Computed values

Compound	Symmetry	System	Functional	Remark	Log10 of the vacancies per host atom needed to trap half of the Cl (100 °C)	Log10 of the vacancies per host atom needed to trap half of the Cl (400 °C)	Log10 of the vacancies per host atom needed to trap half of the Cl (800 °C)
TiSi2	Fddd	Cl trapped at a vacancy of Si	r²SCAN	not checked against measurements	-65.3	-36.3	-22.8
orthorhombic NiSi (nickel monosilicide)	Pnma, No. 62	bound Cl–vacancy pair, with the vacancy on the Si site,	RPBE on rescaled r2SCAN geometries	not checked against measurements; the small cell strains the interstitial, raising its energy	-46.5	-25.8	-16.2
cubic CoAl (cobalt aluminide)	Pm-3m, No. 221	bound Cl–vacancy pair, with the vacancy on the Co site,	PBEsol on rescaled r2SCAN geometries	not checked against measurements; run without spin, though r2SCAN would give the crystal moments; the small cell strains the interstitial, raising its energy	-51.8	-29.2	-18.7
cubic ScAl	Pm-3m, No. 221	bound Cl–vacancy pair, with the vacancy on the Sc site,	RPBE on rescaled r2SCAN geometries	not checked against measurements	-16.2	-9.6	-6.6
cubic TaC (tantalum carbide)	Fm-3m, No. 225	bound Cl–vacancy pair, with the vacancy on the C site,	RPBE on rescaled r2SCAN geometries	not checked against measurements; the small cell strains the interstitial, raising its energy	-69.3	-38.1	-23.6
tetragonal TiAl3 (titanium trialuminide)	I4/mmm, No. 139	bound Cl–vacancy pair, with the vacancy on the Ti site,	r2SCAN+rVV10 on rescaled r2SCAN geometries	not checked against measurements	-46.8	-26.4	-17.0
cubic AuAl2 (purple plague)	Fm-3m, No. 225	bound Cl–vacancy pair, with the vacancy on the Au site,	RPBE on rescaled r2SCAN geometries	not checked against measurements; it has a very soft mode at the vacancy, so its vibrations are rough	-32.3	-18.3	-11.7
cubic Al3Sc (scandium trialuminide)	Pm-3m, No. 221	bound Cl–vacancy pair, with the vacancy on the Sc site,	RPBE on rescaled r2SCAN geometries	not checked against measurements	-34.3	-18.8	-11.7